Simulation summary

r²SCAN shifted to the HSE06 gap gives cubic strontium nitride fluoride in Fd-3m a direct absorption coefficient at 589 nm of 0.00 per μm and an ideal solar cell efficiency η (thickness L = 0.5 μm, direct absorption) of 11.1 %.

r²SCAN+rVV10 shifted to the HSE06 gap gives cubic CsPbBr3 in Pm-3m a direct absorption coefficient at 589 nm of 0.00 per μm and an ideal solar cell efficiency η (thickness L = 0.5 μm, direct absorption) of 18.7 %.

r²SCAN shifted to the HSE06 gap gives cubic cesium sodium lead fluoride (Cs₂NaPbF₆) in Fm-3m a direct absorption coefficient at 589 nm of 0.00 per μm and an ideal solar cell efficiency η (thickness L = 0.5 μm, direct absorption) of 5.9 %.

r²SCAN shifted to the HSE06 gap predicts that Ca2MnH6 in Fm-3m has a direct absorption coefficient at 589 nm of 0.00 per μm and an ideal solar cell efficiency η (thickness L = 0.5 μm, direct absorption) of 3.0 %.

r²SCAN shifted to the HSE06 gap with spin–orbit coupling gives UO3 in Pm-3m a direct absorption coefficient at 589 nm of 0.00 per μm and an ideal solar cell efficiency η (thickness L = 0.5 μm, direct absorption) of 1.3 %.

r²SCAN shifted to the HSE06 gap gives mercury pyroantimonate pyrochlore a direct absorption coefficient at 589 nm of 0.36 per μm and an ideal solar cell efficiency η (thickness L = 0.5 μm, direct absorption) of 8.9 %.

r²SCAN shifted to the HSE06 gap with spin–orbit coupling predicts that cubic francium thallium aluminum hydride (Fr₂TlAlH₆) in Fm-3m has a direct absorption coefficient at 589 nm of 0.00 per μm and an ideal solar cell efficiency η (thickness L = 0.5 μm, direct absorption) of 14.5 %.

r²SCAN shifted to the HSE06 gap gives cubic HfIrCuSn intermetallic in F-43m a direct absorption coefficient at 589 nm of 43 per μm and an ideal solar cell efficiency η (thickness L = 0.5 μm, direct absorption) of 9.5 %.

r²SCAN shifted to the HSE06 gap gives cubic potassium plutonium hafnium oxide (K₂PuHfO₆) in Fm-3m a direct absorption coefficient at 589 nm of 0.00 per μm and an ideal solar cell efficiency η (thickness L = 0.5 μm, direct absorption) of 8.5 %.

r²SCAN+rVV10 shifted to the HSE06 gap predicts that K2SBr6 in Fm-3m has a direct absorption coefficient at 589 nm of 0.00 per μm and an ideal solar cell efficiency η (thickness L = 0.5 μm, direct absorption) of 13.3 %.

r²SCAN+rVV10 shifted to the HSE06 gap gives cubic CePdBi intermetallic in F-43m a direct absorption coefficient at 589 nm of 33 per μm and an ideal solar cell efficiency η (thickness L = 0.5 μm, direct absorption) of 9.9 %.

r²SCAN+rVV10 shifted to the HSE06 gap predicts that cubic KEuHgBi intermetallic in F-43m has a direct absorption coefficient at 589 nm of 46 per μm and an ideal solar cell efficiency η (thickness L = 0.5 μm, direct absorption) of 27.0 %.

r²SCAN shifted to the HSE06 gap with spin–orbit coupling gives cubic cesium calcium tin chloride (Cs₄CaSn₃Cl₁₂) in Im-3m a direct absorption coefficient at 589 nm of 0.46 per μm and an ideal solar cell efficiency η (thickness L = 0.5 μm, direct absorption) of 17.9 %.

r²SCAN shifted to the HSE06 gap gives type-I clathrate elemental silicon a direct absorption coefficient at 589 nm of 0.0074 per μm and an ideal solar cell efficiency η (thickness L = 0.5 μm, direct absorption) of 9.5 %.

r²SCAN+rVV10 shifted to the HSE06 gap predicts that cubic Sn₃Bi₄ intermetallic in P-43m has a direct absorption coefficient at 589 nm of 55 per μm and an ideal solar cell efficiency η (thickness L = 0.5 μm, direct absorption) of 3.1 %.

r²SCAN+rVV10 shifted to the HSE06 gap predicts that cubic caesium silver antimony chloride has a direct absorption coefficient at 589 nm of 0.00 per μm and an ideal solar cell efficiency η (thickness L = 0.5 μm, direct absorption) of 1.5 %.

r²SCAN shifted to the HSE06 gap with spin–orbit coupling gives cubic RbSrHgBi intermetallic in F-43m a direct absorption coefficient at 589 nm of 71 per μm and an ideal solar cell efficiency η (thickness L = 0.5 μm, direct absorption) of 22.0 %.

r²SCAN shifted to the HSE06 gap gives cubic tantalum ruthenium arsenide (TaRuAs) in F-43m a direct absorption coefficient at 589 nm of 1.5 per μm and an ideal solar cell efficiency η (thickness L = 0.5 μm, direct absorption) of 15.1 %.

r²SCAN shifted to the HSE06 gap predicts that cubic francium thallium copper fluoride (Fr₂TlCuF₆) in Fm-3m has a direct absorption coefficient at 589 nm of 6.3 per μm and an ideal solar cell efficiency η (thickness L = 0.5 μm, direct absorption) of 21.7 %.

r²SCAN shifted to the HSE06 gap gives cubic thallium bismuth protactinium oxide (Tl₄BiPa₃O₁₂) in Im-3m a direct absorption coefficient at 589 nm of 2.9 per μm and an ideal solar cell efficiency η (thickness L = 0.5 μm, direct absorption) of 24.6 %.

r²SCAN+U shifted to the HSE06 gap gives Ba2FeMoO6 in Immm a direct absorption coefficient at 589 nm of 16 per μm and an ideal solar cell efficiency η (thickness L = 0.5 μm, direct absorption) of 16.3 %.

r²SCAN shifted to the HSE06 gap gives cubic lithium nickel hydride (Li₆NiH₈) in Fm-3m a direct absorption coefficient at 589 nm of 0.056 per μm and an ideal solar cell efficiency η (thickness L = 0.5 μm, direct absorption) of 11.3 %.

r²SCAN+rVV10 shifted to the HSE06 gap gives cubic Rb₂PbGeI₆ in Fm-3m a direct absorption coefficient at 589 nm of 13 per μm and an ideal solar cell efficiency η (thickness L = 0.5 μm, direct absorption) of 31.2 %.

r²SCAN shifted to the HSE06 gap predicts that cubic manganese rhodium selenide (MnRh₂Se₄) in Fd-3m has a direct absorption coefficient at 589 nm of 23 per μm and an ideal solar cell efficiency η (thickness L = 0.5 μm, direct absorption) of 29.5 %.

r²SCAN+rVV10 shifted to the HSE06 gap predicts that Al4Sb3As in P-43m has a direct absorption coefficient at 589 nm of 1.2 per μm and an ideal solar cell efficiency η (thickness L = 0.5 μm, direct absorption) of 20.0 %.

r²SCAN+rVV10 shifted to the HSE06 gap gives cubic barium copper arsenide (BaCuAs) in P2₁3 a direct absorption coefficient at 589 nm of 19 per μm and an ideal solar cell efficiency η (thickness L = 0.5 μm, direct absorption) of 22.5 %.

r²SCAN+rVV10 shifted to the HSE06 gap predicts that cubic lithium barium protactinium sulfide (LiBa₄Pa₃S₁₂) in Im-3m has a direct absorption coefficient at 589 nm of 0.00 per μm and an ideal solar cell efficiency η (thickness L = 0.5 μm, direct absorption) of 8.9 %.

r²SCAN shifted to the HSE06 gap gives LiZrNiAl in F-43m a direct absorption coefficient at 589 nm of 63 per μm and an ideal solar cell efficiency η (thickness L = 0.5 μm, direct absorption) of 26.0 %.

r²SCAN+rVV10 shifted to the HSE06 gap gives cubic magnesium cadmium sulfide (MgCd₃S₄) in P-43m a direct absorption coefficient at 589 nm of 0.00 per μm and an ideal solar cell efficiency η (thickness L = 0.5 μm, direct absorption) of 8.4 %.

r²SCAN+rVV10 shifted to the HSE06 gap predicts that cubic cerium gold antimonide (Ce₃Au₃Sb₄) in I-43d has a direct absorption coefficient at 589 nm of 37 per μm and an ideal solar cell efficiency η (thickness L = 0.5 μm, direct absorption) of 24.0 %.

r²SCAN shifted to the HSE06 gap predicts that ZnSc₂S₄ thiospinel has a direct absorption coefficient at 589 nm of 0.39 per μm and an ideal solar cell efficiency η (thickness L = 0.5 μm, direct absorption) of 12.6 %.

r²SCAN shifted to the HSE06 gap gives cubic strontium palladium titanium oxide (Sr₂PdTiO₆) in Fm-3m a direct absorption coefficient at 589 nm of 0.00 per μm and an ideal solar cell efficiency η (thickness L = 0.5 μm, direct absorption) of 11.2 %.